Calculated properties

LAK on r2SCAN geometries gives a Zn atom (neighbours O at 1.86, 1.91, 2.02 and 2.24 Å; nearest metal Zn at 2.73 Å; 2.26 Å from the defect) at an O vacancy (charge +1; the missing O was bonded to 2 In and 2 Zn; nearest metals In at 1.8 Å, In at 2.1 Å, Zn at 2.2 Å, Zn at 2.3 Å and Ga at 3.4 Å) in amorphous InGaZnO4 of low density (5.24 g/cm³) (remark: not checked against measurements; a learned potential made the glass; the isotropic part lacks core polarization; this form is never the stable one in HSE06) an isotropic ⁶⁷Zn hyperfine coupling of -12.1 MHz, a principal ⁶⁷Zn hyperfine value (smallest in size) of -9.6 MHz, a principal ⁶⁷Zn hyperfine value (middle in size) of -11.5 MHz and a principal ⁶⁷Zn hyperfine value (largest in size) of -15.1 MHz. DFT-r2SCAN gives a Zn atom (neighbours O at 1.95, 2.00 and 2.03 Å; nearest metal Zn at 2.76 Å; 1.91 Å from the defect) with the most spin in its sphere at an O vacancy (charge +1; the missing O was bonded to 4 Zn; nearest metals Zn at 1.8 Å, Zn at 1.9 Å, Zn at 2.4 Å, Zn at 3.0 Å and Zn at 3.1 Å) in amorphous GaZnO_x (Ga/Zn = 1/5) (remark: not checked against measurements; a learned potential made the glass; the isotropic part lacks core polarization; this form is never the stable one in HSE06) an isotropic ⁶⁷Zn hyperfine coupling of 316 MHz, a principal ⁶⁷Zn hyperfine value (smallest in size) of 305 MHz, a principal ⁶⁷Zn hyperfine value (middle in size) of 307 MHz and a principal ⁶⁷Zn hyperfine value (largest in size) of 336 MHz.